crystal	space group	theory	result
Ca2CuZn2As3	#194	r²SCAN	electron effective mass m* 0.17 m_0
C11H13NO3S	#2	r²SCAN	E_g (r2SCAN, no SOC) 3.71 eV
ScZr5Ru4	#123	r²SCAN	G-modulus 66.7 GPa; E 171 GPa; Poisson's ratio 0.28; volumetric mass density 8.06 g/cm^3; K 123 GPa; A^U 0.59
FeAl2F9	#164	r²SCAN+U	n-type DOS effective mass 22 m_0; effective density of states in the conduction band at 300 K 2.6e+21 cm⁻³; energy of the next same-spin conduction band above the lowest conduction band 0.00 eV; hole effective mass 3.6 m_0; hole DOS effective mass 7.2 m_0; valence band effective density of states N_v at 300 K 4.8e+20 cm⁻³
RbGeTe3	#2	r²SCAN+rVV10	volume 37.0 Å³/atom
Nb6RhPt	#200	r²SCAN	⟨V_Bader⟩(Nb) 15.4 Å³; ⟨V_Bader⟩(Rh) 21.4 Å³; ⟨V_Bader⟩(Pt) 23.3 Å³
BaCu4S3	#63	r²SCAN	n-type DOS effective mass 0.34 m_0; effective density of states in the conduction band at 300 K 5e+18 cm⁻³; splitting between the lowest and second-lowest conduction bands 1.19 eV; hole effective mass 0.50 m_0; hole DOS effective mass 0.79 m_0; valence band effective density of states N_v at 300 K 1.8e+19 cm⁻³
NaYAs2O7	C2	r²SCAN	O 2p orbital occupancy per atom 5.0; centroid of the occupied O 2p PDOS (E_VBM = 0) -1.88 eV